DFT (PBE) run on cubic Eu2 N7 Si4 in F4̄3m finished: net magnetic moment μ = 1.0 μB per atom
r2SCAN+rVV10 run on A-type Y2O3 in P-3m1 finished: net magnetic moment μ = 0.0 μB per atom
DFT (r2SCAN) run on L10 NiPt in P4/mmm finished: net magnetic moment μ = 0.6 μB per atom; vs experimental value: NiPt (disordered, Fm-3m): saturation moment per atom 0.25 μB (disordered, vibrating sample magnetometer)
DFT (PBE) run on orthorhombic Cl8 Hf1 Zr1 in Pma2 finished: net magnetic moment μ = 0.0 μB per atom